First-principles data

| formula | case | functional | remark | result |
|---|---|---|---|---|
| α-quartz SiO2(0001) with 9.7 geminal silanols per nm² | intact adsorbed MoOCl4, coverage 0.70 per nm² | r²SCAN on r²SCAN+rVV10 geometries | - | change in the vacuum energy level from the adsorbate-free to the adsorbate-covered surface 0.16 eV |
| pristine surface of amorphous InGaZnO$_{4}$ | surface Zn atom (bonded to 3 O, and to Cl of the adsorbate; 1.6 Å below the adsorbate-free surface's top heavy atom) beside intact adsorbed ZnCl2, coverage = 0.86/nm2 | PBEsol ΔSCF on r²SCAN+rVV10 geometries | its lab check passed, but had no case like this; one small patch, and a learned potential made the glass | binding energy offset of the zinc 2p3/2 photoemission peak from the substrate's own peak 0.63 eV |
| Si(100)-(2×1), with one H on each dimer atom | reaction Si-H* + Si2H6 → Si-SiH3* + SiH4, 1.18 nm² cell | r²SCAN+rVV10 | - | length of the new Si-Si bond in the product 2.34 Å |
| O impurity at the hcp Ru (10$\bar{1}$2)[1$\bar{2}$10] symmetric tilt GB | number of solute atoms per unit GB area = 1.46 nm⁻² | DFT (PBEsol) | the same calculation in r2SCAN missed its lab check | segregation energy at the most favorable segregation site, referenced to the lowest-energy bulk Ru site (negative means segregation is favorable) -1.31 eV |
| monoclinic HfO$_{2}$ | $\mathrm{Ti_{Hf}}$–$\mathrm{O_{i}}$ complex, minimum-energy configuration at every charge state | r2SCAN meta-GGA | not checked against measurements | Ω$_{rel}$ at q = 0 -3.3 Å^3; slope of the defect formation energy versus biaxial strain in the (001) plane (tensile positive) for charge state 0 82 meV/%; dE_f/dε (uniaxial stress ∥ [100], tensile ε > 0, q = 0) 58 meV/% |
| P substituting for Si at the (112)[1-10] symmetric tilt grain boundary in C11b MoSi2 | 1.22 solute atoms per nm² | DFT (PBEsol) | not checked against measurements | E$_{seg}$ at the most stable site vs. the same site type in bulk MoSi$_{2}$ (negative if bound) -0.72 eV |
| P21/c monoclinic phase of HfO$_{2}$ with Al dopants on 6.25% of cation sites and Ta co-dopants on 6.25% | zero stress, one Hf$_{28}$Al$_{2}$Ta$_{2}$O$_{64}$ special quasirandom structure (SQS) | r²SCAN+rVV10 | not checked against measurements | smallest pseudocubic lattice constant 5.068 Å; pseudocubic lattice parameter b$_{pc}$, with a$_{pc}$ ≤ b$_{pc}$ ≤ c$_{pc}$ 5.123 Å; longest edge of the pseudocubic cell 5.272 Å |
| MoO2(acac)2 adsorbed on Mo(111) | acac: acetylacetonate | optB88-vdW//rev-vdW-DF2 | the same calculation in rev-vdW-DF2 missed its lab check on binding energies; some starts fell apart, so it may be short-lived | G$_{ads}$ (harmonic), 10 Pa, 200 °C -5.10 eV; G$_{ads}$ (harmonic), 10 Pa, 300 °C -4.71 eV; G$_{ads}$ (harmonic), 10 Pa, 400 °C -4.34 eV |